L12 TaRh3 by Ziman's formula (on r²SCAN's electron-phonon coupling, with PBEsol's spin-orbit correction) => rise of the phonon-limited resistivity with temperature at 300 K in r2SCAN, with any correction for spin-orbit coupling 0.371 % per K
cubic Ti3TaC4 (Pm-3m) by Ziman's formula (on r²SCAN's electron-phonon coupling, with PBEsol's spin-orbit correction) => rise of the phonon-limited resistivity with temperature at 300 K in r2SCAN, with any correction for spin-orbit coupling 0.502 % per K
cubic Au2HfIn (Fm-3m) by Ziman's formula (on r²SCAN's electron-phonon coupling, with PBEsol's spin-orbit correction) => rise of the phonon-limited resistivity with temperature at 300 K in r2SCAN, with any correction for spin-orbit coupling 0.338 % per K
hexagonal Zr5CuPb3 (P6_3/mcm) by Ziman's formula (on r²SCAN's electron-phonon coupling, with PBEsol's spin-orbit correction) => rise of the phonon-limited resistivity with temperature at 300 K in r2SCAN, with any correction for spin-orbit coupling 0.350 % per K